DFT-PBEsol gives WMo3Ru12 (space group Pmm2, orthorhombic) (uniaxial strain ∥ [001]: -3%, transverse dimensions constant) (remark: doubtful) an energy relative to the unstrained structure of 23.64 meV/atom.

GFN1-xTB (tight binding) predicts that HfTi3O8 (space group Pmmm, orthorhombic) (under uniaxial strain of +0.8% in the [010] direction) has an energy relative to the unstrained structure of 0.492 meV/atom and an applied uniaxial stress (σ > 0 for tension) of 2.018 GPa.

DFT-PBE gives WMoO6 (space group Pmm2, orthorhombic) ((010) in-plane biaxial strain of +1%) an energy relative to the unstrained structure of 2.369 meV/atom and an average in-plane stress (tensile positive) of 2.895 GPa.

PET-OMat-S (machine-learned potential) predicts that zinc-blende aluminum phosphide ((001) in-plane biaxial strain of -1.6%) has an energy relative to the unstrained structure of 4.432 meV/atom and an average in-plane stress (tensile positive) of -2.119 GPa.

MEAM (force field) predicts that nickel monoaluminide (NiAl) (space group R-3m, rhombohedral) (+4.5% biaxial (0001) strain at constant perpendicular cell length) has an energy relative to the unstrained structure of 37.26 meV/atom and an average in-plane stress (tensile positive) of 9.214 GPa.

DFT-PBEsol gives a 2D sheet of MoSSe (+2.4% in-plane biaxial strain) an energy relative to the unstrained structure of 15.56 meV/atom and an avg. in-plane σ_2D (tension > 0) of 3.477 N/m.

PET-MAD-S 1.6 (machine-learned potential) predicts that SrCa2F6 (space group P-3m1, trigonal) ((0001) in-plane biaxial strain of -3.6%) has an energy relative to the unstrained structure of 15.66 meV/atom and an average in-plane stress (tensile positive) of -4.948 GPa.

PET-MAD-S 1.6+D3(BJ) (machine-learned potential) gives wolframite-type scandium tantalate ((001) in-plane biaxial strain of -3%) an energy relative to the unstrained structure of 21.81 meV/atom and an average in-plane stress (tensile positive) of -10.54 GPa.